First-principles data

1. RhBi₄ in P4/nbm, tetragonal: MACE-MPA-0 (machine-learned potential) average volume per atom 28.1 Å^3/atom
2. MgPd₃Cu₂, slab model of the (101̄0) surface, about 7 Å thick ({211} on the underlying cubic axes), with Ni for the outermost Cu: DFT-HSE06 (remark: doubtful) E_vac − E_F 4.60 eV
3. PbSn₄S₅ in I4, tetragonal, (100) face, 18.3 Å film: MS1 (remark: doubtful: the cells may differ in a second way, such as a distortion that only some of them made, so their differences needn't come from the stated change) theoretical bandgap 1.17 eV
4. MgLaPtGe₂ in I4̄m2, tetragonal: DFT-r2SCAN cell length a 4.257 angstrom, c 11.07 angstrom
5. BaPdRhGe₂ in I4̄m2, tetragonal, neutral germanium antisite on the rhodium site (GeRh), 25-atom cell: DFT-r2SCAN average displacement of first-nearest-neighbor atoms away from the defect site 0.107 angstrom, largest host-atom relaxation distance 0.116 angstrom
6. Sc₂Zn₃Al in P6₃/mmc, hexagonal, neutral aluminum antisite on the scandium site (AlSc), 36-atom cell: DFT-PBEsol electronic density of states near the Fermi level (within about 0.4 eV) 0.719 states/eV per atom
7. Zr₂TiC₃ in I4/mmm, tetragonal: DFT-r2SCAN cell length a 3.262 angstrom, c 13.75 angstrom
8. RaCa₂Sb₂ in P3̄m1, trigonal: DFT-PBEsol formation enthalpy -1.01 eV per atom
9. famatinite-type Cu₃SbSe₄, indium substitutional on antimony (InSb), 1 in 4: r2SCAN+SOC (remark: doubtful: it includes the strain energy of another functional's geometry) ΔE_sub -1.39 eV
10. NiSbTe in P2₁3, cubic, (001) face, 12.5 Å film: DFT (LDA) electronic density of states near the Fermi level (within about 0.2 eV) 0.513 states/eV per atom
11. Cs₂MoOBr₅ in I4mm, tetragonal, (100) face, 15.0 Å film: DFT-r2SCAN maximum atom-resolved spin moment 0.475 Bohr magnetons
12. In₂NP in P3m1, trigonal, neutral indium vacancy (VIn) (site 4 of 6), 36-atom cell: DFT-PBEsol (remark: doubtful: the moment doesn't fit the electron count, so bands are partly filled on this k-mesh) total magnetization of the cell 1.175 Bohr magnetons, maximum atom-resolved spin moment 0.453 Bohr magnetons